We ran r2SCAN+rVV10 on the band of the rock of CH3 bonded to C (mixed with the twist of CH2 bonded to C and Si; wag of CH2 bonded to C and Si; the higher in wavenumber of 2 such; one mode per cell) at the reacting site before the step O-H* + O-Si(nPr)Cl2* → (O)2Si(nPr)Cl* + HCl (earlier: Si(nPr)Cl3 binds at O-H and loses Cl as HCl) on SiO2 (amorphous, surface OH: 4.1 nm⁻²) (1.5 nm² cell) (remark: such values missed their lab check in r2SCAN+rVV10; one small patch, and a learned potential made the glass) and found that its harmonic wavenumber is 1229 cm-1 and its harmonic wavenumber with D in place of H is 999 cm-1.
We ran r2SCAN molecular dynamics on the recoil ejection of HfBr2 from the surface of monoclinic HfO2(-111), initially bare, with O replaced by 2 Br at 0.8 per nm² (kick along the outward normal to the group HfBr2 as a whole with ligands that it shared with its neighbours, which has 5 Hf-O and 3 Br-Hf bonds to the surface and whose Hf lies 1.98 Å below the highest atom, 1.31 nm² cell at 0 K, one trajectory after a recoil of 18.18 eV, the departing fragment being the kicked atoms with any ligands that hung on them, less any that have broken away) and found that its magnetic moment within the departing fragment's atomic spheres (at 16.56 fs) is 0.00 μB, its magnetic moment within the departing fragment's atomic spheres (at 34.43 fs) is 0.00 μB, its magnetic moment within the departing fragment's atomic spheres (at 55.43 fs) is 0.00 μB, its magnetic moment within the departing fragment's atomic spheres (at 76.43 fs) is 0.00 μB, its magnetic moment within the departing fragment's atomic spheres (at 103.42 fs) is 0.00 μB and its magnetic moment within the departing fragment's atomic spheres (at 133.42 fs) is 0.00 μB.